Task: estimate the DFT (PBEsol) result for the band of the Mo-O stretch of O bonded to Cu and Mo (one mode per cell) at the reacting site after the step MoO2Cl2 → MoO2Cl* + Cl* on pristine Cu(100) slab (1.0 nm² supercell) (remark: such values missed their lab check in r2SCAN+rVV10; the product may have lower forms).
Answer: ν̃_harm 844 1/cm

Q: What does rev-vdW-DF2 give for the band of the bend of OH bonded to Hf and Mo (mixed with the bend of OH bonded to two Hf; one mode per cell) at the reacting site after the step O-H* + MoO2Cl2 → O-MoO2Cl* + HCl on OH-terminated amorphous HfO$_{2}$ (6.7 OH nm⁻²) (1.2 nm² supercell) (remark: such values missed their lab check in r2SCAN+rVV10; one small patch, and a learned potential made the glass; the product may have lower forms)?
A: The ν̃_harm is 811 1/cm.

Q: What does r2SCAN+rVV10 give for the band of the O-H stretch of weakly hydrogen-bonded OH bonded to Hf (one mode per cell) at the reacting site after the step O-Hf(C5H5)(NMe2)(OH)* + H2O → O-Hf(C5H5)(OH)2* + HNMe2 (earlier: HfCp(NMe2)3 binds at O-H and loses NMe2 as HNMe2, then H2O replaces the grafted group's NMe2 with OH, releasing HNMe2) on alpha-cristobalite SiO$_{2}$ (101) surface carrying 4.9 × 10¹⁴ single silanols/cm² (1.6 nm² supercell) (remark: such values missed their lab check in r2SCAN+rVV10; the product may have lower forms)?
A: The ν̃_harm is 3707 1/cm and the ν̃_harm with H replaced by ²H is 2698 1/cm.

Q: What does RPBE give for substitutional N on the Se site adjacent to substitutional Cl on the Se site in 2H-WSe$_{2}$ (2H polytype, at the measured lattice, charge 0, C3v symmetry, local vibrational mode: the 3rd highest of 3, mostly of atoms other than the defect's N and Cl, in a phonon gap) (remark: its lab check passed, but had no case like this)?
A: The ν$_{harm}$ is 165 1/cm.

Q: What does DFT (PBEsol) give for the band of the twist of SiH2 bonded to Cl and Si (one mode per cell) at the reacting site after the step SiH2Cl2(g) → SiH2Cl* + Cl* (at two neighbouring top atoms (bare Si and bare Si)) on Si(111) slab with H atoms on the remaining surface sites (1.2 nm² supercell) (remark: the product may have lower forms)?
A: The ν̃_harm is 653 1/cm.

Task: estimate the rev-vdW-DF2 result for the band of the Ge-O stretch of O bonded to Ge and Mo (one mode per cell) at the reacting site after the step MoO2Cl2 → MoO2Cl* + Cl* on unpassivated Ge(100) reconstructed into asymmetric dimers with p(2×2) periodicity (1.3 nm² supercell) (remark: the product may have lower forms).
Answer: ν̃_harm 448 1/cm

Q: What does DFT (PBEsol) give for the band of the Ga-O stretch of OH bonded to Ga (the lower in wavenumber of 2 such; one mode per cell) at the reacting site before the step O-H* + O-ZnEt* → (O)2Zn* + C2H6 (earlier: ZnEt2 binds at O-H and loses Et as C2H6) on OH-terminated amorphous InGaZnO$_{4}$ (6.9 OH nm⁻²) (1.2 nm² supercell) (remark: such values missed their lab check in r2SCAN+rVV10; one small patch, and a learned potential made the glass)?
A: The ν̃_harm is 605 1/cm.

Q: What does RPBE at r2SCAN's lattice give for interstitial H in zircon (ZrSiO$_{4}$) (charge +1, C1 symmetry, local vibrational mode: the highest of 4, mainly a stretch of O-H) (remark: rough, as the stretch pulls hard on its neighbours)?
A: The ν$_{harm}$ is 3022 1/cm.

Q: What does r2SCAN+rVV10 give for the band of the antisymmetric N-H stretch of weakly hydrogen-bonded NH2 bonded to Si (4 modes per cell) at the reacting site before the step N-H* + HfCl4 → N-HfCl3* + HCl on β-Si$_{3}$N$_{4}$(0001) with surface densities of 6.0 nm⁻² for NH$_{2}$ and 6.0 nm⁻² for NH (1.5 nm² supercell) (remark: such values missed their lab check in r2SCAN+rVV10)?
A: The intensity-weighted band center in the harmonic approximation is 3600 1/cm and the ν̃_harm with H replaced by ²H is 2654 1/cm.

Task: estimate the r2SCAN+rVV10 result for the band of the rock of CH3 bonded to Mo and Si (the 2nd highest in wavenumber of 3 such; 2 modes per cell) at the reacting site after the step SiMe3(NMe2) → SiMe3* + NMe2* on pristine Mo(110) slab (1.1 nm² supercell) (remark: such values missed their lab check in r2SCAN+rVV10; the product may have lower forms).
Answer: intensity-weighted band center in the harmonic approximation 756 1/cm and ν̃_harm with H replaced by ²H 593 1/cm

Q: What does DFT (r2SCAN) give for substitutional Be on the Ga site adjacent to substitutional B on the Ga site in wurtzite GaN (charge 0, Cs symmetry, local vibrational mode: the 6th highest of 11, in a phonon gap) (remark: its lab check passed, but had no case like this)?
A: The ν$_{harm}$ is 454 1/cm and the harmonic wavenumber after ¹⁴N → ¹⁵N isotope substitution at an N site 1.69 Å from the defect Be atom is 449 1/cm.